Simulation summary

product complex for the gas-phase ligand-exchange reaction CrO₂Cl₂ + Zn(C₂H₅)₂ → CrO₂(C₂H₅)Cl + Zn(C₂H₅)Cl, singlet
functional: ωB97M-V//ωB97X-D3(BJ)
remark: not checked against measurements
ΔH_298 with respect to the isolated reactants: -145.6 kJ mol⁻¹